Calculated properties

monoclinic In2Mg (C2/m); SG4 (remark: doubtful); density of states within about 0.2 eV of the Fermi level: 0.418 states/eV per atom
cubic Ti3Sn (Pm-3n); HSE12s+SOC; density of states within about 0.2 eV of the Fermi level: 1.334 states/eV per atom
ScAgSn (P63mc); PBEsol; density of states within about 0.2 eV of the Fermi level: 0.241 states/eV per atom; Drude plasma energy (mean over directions): 2.067 eV; Drude plasma energy (in the basal plane): 2.307 eV; resistivity times mean free path, ρλ (mean over directions): 52.36 10⁻¹⁶ Ω m²; resistivity times mean free path, ρλ (in the basal plane): 43.41 10⁻¹⁶ Ω m²; resistivity times mean free path, ρλ (along c): 89.03 10⁻¹⁶ Ω m²
orthorhombic Sr2AgAuCu2Si4 (C222); MS1; density of states within about 0.2 eV of the Fermi level: 0.297 states/eV per atom
orthorhombic SrCuO2, -3% biaxial strain in the (010) plane; HSE06 (remark: doubtful: a missing or small moment may come from starting with too little spin, or none); density of states within about 0.2 eV of the Fermi level: 0.131 states/eV per atom
hexagonal AuZn5 (P-62m), at 5 GPa; HSE06; density of states within about 0.2 eV of the Fermi level: 0.137 states/eV per atom
cubic Zr3Ga (Pm-3n), on the lattice of Ti3Ga; PBEsol; density of states within about 0.2 eV of the Fermi level: 0.958 states/eV per atom
tetragonal Y3Zn2In (P4/mmm); r2SCAN+SOC; density of states within about 0.2 eV of the Fermi level: 0.724 states/eV per atom
cubic Ba2SnNbO6 (Fm-3m); TPSS; density of states within about 0.2 eV of the Fermi level: 0.185 states/eV per atom
tetragonal NbIr (P4/mmm); OFR2; density of states within about 0.2 eV of the Fermi level: 0.799 states/eV per atom; mean Fermi velocity: 6.234 10⁵ m/s
hexagonal LaIr3B2 (P6/mmm); HSE06 (remark: doubtful: it relaxed to a cell whose proportions differ from the given one's by over 8%); density of states within about 0.2 eV of the Fermi level: 0.149 states/eV per atom
hexagonal ScRh3B2 (P6/mmm), +3% shear strain between [0001] and [1-100]; HSE06; density of states within about 0.2 eV of the Fermi level: 0.284 states/eV per atom; energy relative to the unstrained cell: 4.432 meV/atom; shear stress: 3.814 GPa
orthorhombic Mg2GaSi (Amm2), -2.25% uniaxial strain along [100]; r2SCAN; density of states within about 0.2 eV of the Fermi level: 0.166 states/eV per atom; mean Fermi velocity: 9.940 10⁵ m/s; energy relative to the unstrained cell: 3.984 meV/atom; uniaxial stress, positive in tension: -3.057 GPa
trigonal Ca2YS3 (P-3m1), -3% uniaxial strain along [0001]; r2SCAN; density of states within about 0.2 eV of the Fermi level: 0.228 states/eV per atom; energy relative to the unstrained cell: 6.224 meV/atom; uniaxial stress, positive in tension: -2.928 GPa
orthorhombic NbTiMo4 (Cmmm); PBEsol; density of states within about 0.2 eV of the Fermi level: 0.577 states/eV per atom; shear modulus (Hill average): 103.0 GPa; Young's modulus (Hill average): 268.8 GPa; Drude plasma energy (mean over directions): 6.769 eV; resistivity times mean free path, ρλ (mean over directions): 7.622 10⁻¹⁶ Ω m²; Poisson's ratio (Hill average): 0.305
Ni2CoGa (F-43m); PBEsol; density of states within about 0.2 eV of the Fermi level: 1.455 states/eV per atom; mean Fermi velocity: 1.708 10⁵ m/s; spin polarisation near the Fermi level: -64.37 %; largest spin moment on one atom: 1.153 μB